According to DD-PBE0, nitrogen substituting for oxygen in amorphous InGaZnO4 with a low density of 5.53 g/cm³ (O site with bonds of 1.82 Å to Zn, 1.90 Å to Ga, and 2.21 and 2.49 Å to In before substitution) (remark: a learned potential made the glass; not checked against measurements, and a related check on crystals missed; one site in one model) has a (-/+) defect level below the bottom of the conduction band of 2.01 eV and a (-/+) defect level above the top of the valence band of 1.51 eV.
At the r2SCAN+rVV10 level, the etch step (*O)3Si(OSi(CH3)3) + HCl(g) → (*O)2SiCl(OSi(CH3)3) + *OH (HCl breaking the Si-O back bond) on TMS-functionalized amorphous SiO2 with 2.1 O-TMS groups/nm² and 2.1 OH groups/nm² (four-coordinate Si site, Si-O = 1.59/1.61/1.65/1.65 Å in the initial state, 1.65 Å bond dissociates, 1.45 nm² periodic cell) (remark: one patch of a glass that a learned potential made; one site of one small amorphous model) shows a slab valence band maximum (VBM) including surface states, relative to vacuum, before reaction of -7.00 eV, a LUMO level of the slab before the etch step (E_vac = 0) of -1.40 eV and a change in outward dipole moment per cell from the initial surface to the transition state of -0.18 e Å.
According to optB88-vdW//rev-vdW-DF2, Ta3I7 [Cmce] (remark: not checked against measurements) has a harmonic formation enthalpy at 298 K relative to solid Ta and gaseous I2 at 1 bar of -0.783 eV/atom.
At the rev-vdW-DF2 level, RhF(ads) → Rh(ads) + F(ads) on mixed Al/Rh-terminated RhAl(110) (remark: this method missed its lab check) shows a reaction barrier measured from the adsorbed reactant of 0.41 eV.
According to r²SCAN, the point defect N_C in 4H-SiC (4H polytype, charge +1, C3v symmetry, atom: the defect's N, with 4 Si as neighbours) has a largest principal self-force constant with all other atoms frozen of 18.5 eV/Å², an intermediate principal value of the onsite force-constant tensor Φ_ii (all other atoms clamped) of 18.4 eV/Å² and an on-site force constant along the softest direction (all other atoms fixed) of 18.3 eV/Å².
According to r2SCAN-D4//ωB97X-D3(BJ), the vapor-phase conversion of SiCl4 and SiH3N(CH3)2 into SiCl3N(CH3)2 and SiH3Cl by exchange of ligands (remark: not checked against measurements) has a heat of reaction ΔH at 298 K of -30.3 kJ/mol.
According to LC-ωPBE-D3(BJ)/SMD//B3LYP-D4, Si-N bond breaking in silicon nitride (modeled by the cluster Si(NHSiH3)2F-NHSiH3) by an aqueous etchant of HF plus HCl (1 M pre-complexed etchant, +3 explicit H2O, associative route) (remark: this method missed its lab check) has a ΔG(separated reactants → reactant complex) at 25 °C of 19.9 kJ/mol, a first transition-state free energy referenced to the reactants at infinite separation (silicon–fluorine bond formation, 25 °C) of 29.8 kJ/mol, a ΔG for forming the first intermediate, an adduct, from the separate reactants at 25 °C of -12.9 kJ/mol, a Gibbs energy ΔG of transition state 2 (transfer of hydrogen) relative to the infinitely separated reactants at 25 °C of -11.3 kJ/mol, a ΔG(separated reactants → adduct Int2) at 25 °C of -24.4 kJ/mol and a TS3 free energy referenced to the free reactants (Si-O bond making, 25 °C) of -10.2 kJ/mol.
According to a mean-field microkinetic model on rev-vdW-DF2 (worse than guessing on published processes), thermal ALD of NiSi on Ni/Si-terminated NiSi(111) from Ni(iPr-dad)2, then SiH4 (doses: 10 Pa for 2 s then 100 Pa for 10 s, with 5 s purges, iPr-dad: 1,4-diisopropyl-1,4-diazabutadiene) (remark: this model missed its lab check; growth from the precursor alone may be false; the model has no sink for the precursor's carbon, so any that stays limits growth; no growth of NiSi, with solid Si3N4 favoured; that may be false, as this functional puts deposition too far uphill) has a net areal density of Ni atoms added per cycle at 100 °C of 0.00 atoms/nm², a net areal density of Si atoms added per cycle at 100 °C of 0.00 atoms/nm², a net areal density of Ni atoms added per cycle at 300 °C of 0.00 atoms/nm² and a net areal density of Si atoms added per cycle at 300 °C of 0.00 atoms/nm².
At the TASK level, substitutional silicon on the carbon site in the vicinity of the polar-face 4H-SiC/SiO2 interface (in 4H-SiC, 3.0 Å from interface 2 on the C face (000-1) facing SiO2, bonded to 4 Si) (remark: one site in one model; a metastable level in HSE06; the same calculation in HSE06 missed its lab check) shows an ε(0/-1) − E_VBM, 4H-SiC of 2.91 eV and an ε(-1/-2) − E_VBM, 4H-SiC of 2.70 eV.
According to r²SCAN, C [Fd-3m] (under uniaxial tension along [211], all other stress components relaxed) has a tensile modulus at low strain of 1196 GPa.
At the rev-vdW-DF2 level, the reaction Mo(C6H6)2* → Mo(cyclo[CCHCHCHCHCH])(C6H6)* + H* on Mo(111) shows a length of the breaking C-H bond in the transition state of 1.66 Å, a magnitude of the imaginary vibrational wavenumber at the saddle point, slab kept rigid of 930 cm⁻¹, a net adsorbate charge at the transition state from Bader analysis of -0.77 e and a zero-point vibrational energy correction to the forward reaction barrier of -0.15 eV.
According to rev-vdW-DF2//r2SCAN+rVV10, the reaction O-H* + Sn(NMe2)4 → O-Sn(NMe2)3* + HNMe2 (first ligand exchange) on hydroxylated bixbyite In2O3(111) (3.4 bridging OH nm⁻²) (surface supercell of 1.78 nm²) (remark: not checked against measurements) has a precursor-state adsorption energy before reaction (negative = bound) of -1.44 eV, a ΔE_rxn from the separated reactants to the separated products of -1.62 eV, an energy of the adsorbed products relative to the separated reactants, before desorption of -1.89 eV and a desorption energy of the gas-phase product of 0.27 eV.
According to ωB97X-D3(BJ), the gas-phase oxygen transfer Pt(CH3)2(cod) + N2O → PtO(CH3)2(cod) + N2 (cod: 1,5-cyclooctadiene) (remark: a species has a lower, rearranged form) has a S(products) − S(reactants) at 298 K and 1 bar of 0.0 J/(mol K) and a ZPE contribution to the enthalpy of reaction of -3.2 kJ/mol.
At the r2SCAN-D4//ωB97X-D3(BJ) level, dissociative electron ionisation of an isolated HNSi molecule giving neutral NH, Si⁺ and 2 outgoing electrons (parent molecule: iminosilylene) (remark: not checked against measurements) shows a reaction threshold energy from thermochemistry at 0 K of 14.60 eV.
According to r²SCAN, substitutional Fe on the Ru sublattice at an anti-phase boundary on (112) in AlRu [Pm-3m] (1/2[11-1] shift, after a sideways translation away from the ideal geometry) (remark: not checked against measurements) has an E_seg at the site nearest the fault plane, negative for binding of -0.181 eV.
According to r2SCAN + transition-state theory with r2SCAN vibrations, Pt2Si [I4/mmm] (no deviation from stoichiometry) (remark: this method missed its lab check on diffusion in compounds; a lower path may exist) has an E_a of the formula-unit net-transport diffusivity (not tracer) at 300 °C, ∥ c of 3.71 eV, a base-10 logarithm of the formula-unit diffusion coefficient for net, non-tracer transport parallel to c, in cm²/s, at 100 °C of -50.3, a base-10 logarithm of the formula-unit diffusion coefficient for net, non-tracer transport parallel to c, in cm²/s, at 300 °C of -32.8, a base-10 logarithm of the formula-unit diffusion coefficient for net, non-tracer transport parallel to c, in cm²/s, at 400 °C of -28.0, a pre-exponential factor of the net-transport (non-tracer) diffusion coefficient of whole formula units along the c axis of 0.6 cm²/s and a c-axis activation volume for net diffusive transport of whole formula units (not tracer diffusion) of 0.84 atomic volumes.